Computed values

intermetallic CaPtAg (#63); r2SCAN; electric field gradient Vzz at Ca -1.82 ×10²¹ V/m²; Ca quadrupolar asymmetry parameter ηQ 0.87; magnitude of e²qQ/h at the Ca site 1.80 MHz; position of the highest-frequency peak in the calcium NQR spectrum 0.354 MHz; electric field gradient Vzz at Ag 12.9 ×10²¹ V/m²; Ag quadrupolar asymmetry parameter ηQ 0.03
actinium indium tin bromide AcInSn2Br8 (#2); r2SCAN+rVV10; computed energy gap 2.44 eV
Sn3GeO5 (#4); r2SCAN + SOC; spin splitting of the valence band 0.00 meV; valence-band spin-splitting coefficient α 0.07 eV Å; conduction-electron spin splitting 20 meV
intermetallic Cu5AgZn6 (#65); r2SCAN; heat of formation -0.08 eV/atom
intermetallic Ca2MgNi2 (#15); r2SCAN; reflectance at 450 nm 55 %; reflectance at 550 nm 59 %; reflectance at 633 nm 60 %; reflectance at 650 nm 61 %
copper titanium sulfide CuTiS3 (#62); r2SCAN; Cu 3d PDOS per atom integrated over occupied states 9.5; DOS-weighted average of E − EF over occupied Cu 3d states -2.75 eV; Ti 3d PDOS per atom integrated over occupied states 2.7; DOS-weighted average of E − EF over occupied Ti 3d states -2.73 eV; S 3p PDOS per atom integrated over occupied states 4.6; DOS-weighted average of E − EF over occupied S 3p states -2.81 eV
ordered YIn0.5Al0.5 (#38); r2SCAN; reflectance at 450 nm 37 %; reflectance at 550 nm 45 %; reflectance at 633 nm 48 %; reflectance at 650 nm 49 %
C6H7NO2S (#7); r2SCAN+rVV10; N 2p PDOS per atom integrated over occupied states 4.3; occupied N 2p band center relative to the valence band maximum -4.69 eV; S 3p PDOS per atom integrated over occupied states 1.6; occupied S 3p band center relative to the valence band maximum -7.08 eV
Cm2Cl3 (#12); r2SCAN+rVV10; computed direct gap Eg^dir 0.88 eV
YNbPd2Sn2 (Pmn21); r2SCAN + SOC; spin splitting of the valence band 0.00 meV; valence-band spin-splitting coefficient α 0.06 eV Å; conduction-electron spin splitting 21 meV; spin-splitting coefficient αCB 0.35 eV Å
ordered RbAuTe0.5Se0.5 (#38); r2SCAN+rVV10; NN Au–Se separation 2.44 angstrom; NN Au–Te separation 2.59 angstrom; NN Rb–Au separation 3.50 angstrom; NN Rb–Se separation 3.51 angstrom
NaFeAmWO6 (P21); r2SCAN+U; heat of formation -2.42 eV/atom
C28H18Br4CuF2N2O2 (C2); r2SCAN+rVV10; magnetization 0.018 T
manganese vanadium oxide MnV2O6 (#162); r2SCAN+U shifted to the HSE06 gap; computed blueshift of the absorption onset from the bandgap 0.03 eV; absorption threshold for vertical transitions at α = 10 μm⁻¹ 1.82 eV; direct optical absorption coefficient α at λ = 589 nm 53 per μm; η_max of an ideal 0.5 μm thick solar cell (direct transitions only) 28.6 %
actinium iron chromium oxide Ac2FeCrO6 (#123); r2SCAN+U; electric field gradient Vzz at Fe -1.57 ×10²¹ V/m²; Fe quadrupolar asymmetry parameter ηQ 0.02; electric field gradient Vzz at Cr 0.95 ×10²¹ V/m²; Cr quadrupolar asymmetry parameter ηQ 0.01; magnitude of e²qQ/h at the Cr site 3.44 MHz; position of the highest-frequency peak in the chromium NQR spectrum 1.72 MHz
intermetallic Ba12IrAu6 (#148); r2SCAN; density of states at the Fermi energy including spin-orbit interaction 0.65 per eV per atom